First-principles data

1. NaAlTe2 [P-4m2, #115]: PET-MAD-S 1.6 (machine-learned potential) formation energy -0.81 eV per atom
2. CsRb2LaI6 [R3]: DFT-r2SCAN density 3.530 g/cm³, mean distance to the nearest neighbour 3.346 Å, lattice constant a 9.136 Å, lattice constant c 23.51 Å, mean distance from the La site to its 6 nearest neighbours 3.193 Å
3. As2SiO5 [Cmc21, #36]: DFT-r2SCAN static dielectric constant 9.3
4. ordered Sn0.5Si0.125Ge0.375 [R3m, #160]: optB88-vdW volume 29.8 Å³ per atom
5. AlSeCl [P3m1, #156]: rVV10 volume 26.2 Å³ per atom
6. SrAuZn2Ga [I4mm, #107]: BLYP (remark: doubtful: it includes the strain energy of another functional's geometry) formation energy -0.49 eV per atom
7. BaNi3 [R-3m, #166]: PET-OMat-S (machine-learned potential) elastic constant C44 10.23 GPa, Poisson's ratio (Hill average) 0.313
8. SrAg2Se2 [I4/mmm, #139]: MS0 hole mass (harmonic mean over directions) 0.472 m_e, median energy of the optical transitions 4.274 eV
9. Na2TlPSe4 [I-42m, #121]: DFT-r2SCAN lattice constant a 7.424 Å, lattice constant c 8.238 Å, density 4.368 g/cm³, mean distance to the nearest neighbour 2.529 Å
10. AlNiCu [Imma, #74]: DFT-PBEsol density of states within about 0.2 eV of the Fermi level 0.495 states/eV per atom, shear modulus (Hill average) 68.81 GPa, Young's modulus (Hill average) 181.1 GPa, resistivity times mean free path, ρλ (mean over directions) 11.59 10⁻¹⁶ Ω m², Poisson's ratio (Hill average) 0.316, longitudinal speed of sound in a polycrystal 6.153 km/s
11. LaCo5Al2 [I4/mmm, #139]: DFT-r2SCAN density 7.538 g/cm³, mean distance to the nearest neighbour 2.515 Å, lattice constant a 4.088 Å, lattice constant c 12.85 Å, mean distance from the Co site to its first shell of neighbours 2.722 Å
12. Rb2MoI4Br2 [I4/mmm, #139]: PBEsol+DMFT largest lasting moment of a d shell in the paramagnet 1.986 μB, largest instantaneous moment of a d shell 2.431 μB, mass enhancement of the quasiparticles 3.016
13. MnSnTaS6 [P3m1, #156]: rVV10 volume 20.6 Å³ per atom
14. Ag2ZnGeTe4 [I-4, #82]: DFT-r2SCAN volume 30.5 Å³ per atom
15. Ba2AlAsO6 [Fm-3m, #225]: DFT-HSE06 lowest optical phonon at the zone centre (negative if imaginary) 154.2 cm⁻¹
16. Lu3SeS2 [P-3m1, #164]: DFT-PBEsol volume 19.6 Å³ per atom